Pt2Ti(010) surface in Immm, No. 71, film 5.7 angstroms in thickness by r²SCAN => vacuum work function 4.43 eV
D03 AlCu3, Sc_Al, 1 out of 8 by PBEsol => density of states N(E) averaged over approximately E_F ± 0.4 eV 0.297 states/eV per atom
La3Ga3Ge in Imm2 by SevenNet-0 (machine-learned potential) (remark: without LO-TO splitting) => top zone-centre optical mode 201 cm-1
HfYSb(100) surface in P4/nmm, No. 129, film 8.5 angstroms in thickness by HSE06 (remark: doubtful: it includes the strain energy of another functional's geometry) => surface formation energy 1.42 J/m2
Ta3ZrC4 in R-3m, No. 166, neutral V_Zr, 32-atom host supercell, chemical potentials taken from the elemental phases by mBEEF (remark: doubtful: it includes the strain energy of another functional's geometry) => E_f 5.85 eV
CoTi4(100) surface in I4/m, No. 87, film 10.5 angstroms in thickness by PBEsol => surface formation energy 2.26 J/m2
Al4Mo9Nb3 in P-4m2, No. 115 by LAK => density of states N(E) averaged over approximately E_F ± 0.4 eV 0.472 states/eV per atom
PdSe, thin film exposing the (11-20) face, ~11 Å thick, outermost Se replaced by Te by PBEsol => density of states N(E) averaged over approximately E_F ± 0.2 eV 0.454 states/eV per atom
ordered Sn0.5Si1.5GePbC2 in P1, No. 1 by r²SCAN => volume per atom 17.3 Å³/atom
Al2GaP2As in Cm, No. 8, neutral Cu_i, 36-atom host supercell, chemical potentials taken from the elemental phases by PBEsol+D3 (remark: doubtful: it includes the strain energy of another functional's geometry) => E_f 1.98 eV
NbTi4Ge3(100) surface in I4/mcm, No. 140, film 10.0 angstroms in thickness by r²SCAN => surface formation energy 2.19 J/m2
VFe2Pt6 in Fmmm by MACE-MPA-0 (machine-learned potential) => volume per atom 14.6 Å³/atom
Au6RuHf2 in C2/m, No. 12 by PBEsol => lowest Γ-point phonon frequency excluding acoustic modes (imaginary reported as negative) 71.16 cm-1
VZnO3(100) surface in Pnma, No. 62, film 5.1 angstroms in thickness by PBEsol => density of states N(E) averaged over approximately E_F ± 0.2 eV 0.496 states/eV per atom, spin polarisation near the Fermi level 99.83 %, maximum local spin moment 0.760 μ_B
GeSi6 in R-3m, No. 166, Al_Ge, 1 out of 8 by TPSS (remark: doubtful) => net μ_spin per cell 0.481 μ_B, maximum local spin moment 0.033 μ_B
Mn2CaNP in Cmcm, No. 63 by PET-OMat-S (machine-learned potential) => enthalpy of formation -0.85 eV/atom